Calculated properties

the orthorhombic LaScO₃ (100) surface (thickness t = 5.8 Å) was studied in r²SCAN+D3(BJ), where its surface energy equals 1.4 J m⁻².
the AlSb (110) surface in No. 63 (thickness t = 16.7 Å) was studied in PET-OMat-S (machine-learned potential), where its surface energy equals 0.3 J m⁻².
the RuNi (100) surface in No. 12 (thickness t = 16.7 Å) was studied in PBE+D2, where its average DOS within approximately ±0.2 eV of the Fermi level equals 1.235 states/eV per atom.
Within MACE-MPA-0 (machine-learned potential), the neutral Cl vacancy (3-fold site) in orthorhombic BaCl₂ (in the chlorine-rich limit, using a cell of 24 atoms) is found to have an E_form of 3.7 eV.
Ga substituting for Nb in a sheet of NbMoSe4 (25% Ga) was studied in DFT-PBEsol, where its work function Φ equals 5.4 eV.
Within revPBE, the CaCN₂ (112̄0) surface in No. 166 (thickness t = 3.7 Å) is found to have an ionization potential (IP) of 5.2 eV.
Ga₂Al₃As₄Sb in No. 160 was studied in DFT-PBE, where its min. optical phonon freq. at Γ (imag. as negative) equals 38.05 cm-1.
A neutral Ga-on-Al antisite defect in Ga₃AlN₄ in No. 156 (32-atom cell, μi = μi(pure element)) was studied in revPBE+D3 (remark: doubtful: it includes the strain energy of another functional's geometry), where its E_form equals 1.8 eV.
Sn substituting for Ge in GeSi₇ in No. 6 (1/4 substitution) was studied in DFT-PBEsol, where its substitution energy E_sub equals 0.5 eV.
Within DFT-PBEsol, Mn substituting for W (site 1 of 2) in W₃MoSi₈ in No. 10 (1/6 substitution) is found to have an average DOS within approximately ±0.4 eV of the Fermi level of 0.174 states/eV per atom, a near-EF spin polarization of 18.10 %, a total magnetization of the cell of 0.665 Bohr magnetons and a maximum atom-resolved spin moment of 0.694 Bohr magnetons.
Within DFT-PBEsol, SnSi₂Ge₃ in No. 156 is found to have an average DOS within approximately ±0.4 eV of the Fermi level of 0.087 states/eV per atom.
Within DFT-PBE, Hf2TiCN2 in P-3m1 is found to have an atomic volume of 11 Å3/atom.
Si₅GeN₈ in No. 82 was studied in DFT-PBE (remark: doubtful: it includes the strain energy of another functional's geometry), where its enthalpy of mixing ΔH_mix from the I4̄3d end members Ge₃N₄ and Si₃N₄ equals 4.530 meV/atom.
the BAl₂P₂As (100) surface in No. 44 (thickness t = 7.3 Å) was studied in DFT (r2SCAN), where its ionization potential (IP) equals 5.8 eV.
Within HSEsol, a N substitutional in a sheet of C (with 5.56% nitrogen) is found to have a work function Φ of 4.3 eV.
the red ZnP₂ (001) surface (thickness t = 4.6 Å) was studied in DFT-PBEsol, where its surface energy equals 0.6 J m⁻².